Task: estimate the r2SCAN+SOC result for Ag3PTe4(100) in Pmn2_1, No. 31 (8.7 Å film) (remark: doubtful: it includes the strain energy of another functional's geometry).
Answer: surface energy σ 0.22 J/m^2

Task: estimate the r2SCAN+rVV10 result for NiO6V2(001) in C2/c, No. 15 (5.3 Å film) (remark: doubtful: it includes the strain energy of another functional's geometry).
Answer: surface energy σ 0.88 J/m^2

Q: What does r²SCAN give for MgPSn(100) in P4/nmm, No. 129 (17.5 Å film)?
A: The surface energy σ is 0.51 J/m^2.

Q: What does PBEsol give for BaCd2Cs2O4(010) in C2/m, No. 12 (7.9 Å film)?
A: The surface energy σ is 0.42 J/m^2.